Calculated properties

Task: estimate the optB86b-vdW result for ilmenite-type MgSiO3.
Answer: calculated largest energy gap near the Fermi level 6.367 eV and calculated E_LUMO − E_HOMO 6.367 eV
Experimentally, MgSiO3 (enstatite, Pbca) has a band gap of 8.8 eV (300 K, normal-incidence specular reflectance).

Task: estimate the r²SCAN+rVV10 result for a neutral O-site vacancy (site 6 of 8) in O8 Si1 Ti3 [Cm, No. 8] (36-atom simulation cell, with respect to the elemental phases) (remark: doubtful: it includes the strain energy of another functional's geometry).
Answer: energy of formation 5.42 eV

Task: estimate the PBEsol result for a neutral Hf-on-Sc antisite defect in Hf3 N6 Sc2 Y1 [C2/m, No. 12] (periodic cell with 36 atoms) (remark: doubtful).
Answer: DOS near EF (about ±0.4 eV) 0.211 states/eV per atom

Q: What does PBEsol give for a (0001) film of Co2Si3 (about 9 Å thick, with Ge for the outermost Si)?
A: The workfunction is 4.76 eV.

Q: What does MGGAC give for an Al dopant on a B site in B12 Ca1 Sn1 [Fm-3m, No. 225] (1/48 substitution)?
A: The calculated largest energy gap near the Fermi level is 0.228 eV and the calculated E_LUMO − E_HOMO is 0.228 eV.

Task: estimate the HSE06 result for a (11-20)-oriented film of Ag2 C1 Sc2 (~10 Å thick, indexed on the ordered crystal's axes, outermost Sc replaced by Mg).
Answer: calculated band gap Eg 0.00 eV

Task: estimate the HSE06 result for Al5 V4 [I4/mmm, No. 139].
Answer: DOS near EF (about ±0.2 eV) 0.405 states/eV per atom

Q: What does MACE-MPA-0 (machine-learned potential) give for Al2 Co5 Ga4 [Imm2, No. 44]?
A: The bulk modulus B0 is 158 GPa.